Calculated properties

PET-OMat-S (machine-learned potential) gives GaNi2Co (space group P4/mmm, No. 123) a ΔE_f of -0.19 eV atom⁻¹.